DFT results

According to r²SCAN, Ca3Pa2Si10 (R-3m) has a ΔHf of -0.39 eV/atom.
At the PBE level, TlBSe3 (Cc, No. 9) shows a ΔHf of -0.24 eV/atom.
According to r²SCAN, NiCr2S4 (I41md) has a ΔHf of -0.90 eV/atom.
At the r²SCAN level, Ba3WO3(BO3)2 (R3m) shows a ΔHf of -2.87 eV/atom.
At the r2SCAN+U level, Li5Fe3O8 (C2/m) shows a ΔHf of -1.85 eV/atom.
At the PBE level, Sr2CuTeO6 (I4/m) shows a ΔHf of -1.76 eV/atom.
At the r²SCAN level, TlAgF3 (I4/mcm, No. 140) shows a ΔHf of -1.60 eV/atom.
In the lab, LiClO4 (Pnma) shows a formation enthalpy of -381 kJ/mol (298.15 K). According to HSE06, LiClO4 (Pnma) has a ΔHf of -0.56 eV/atom.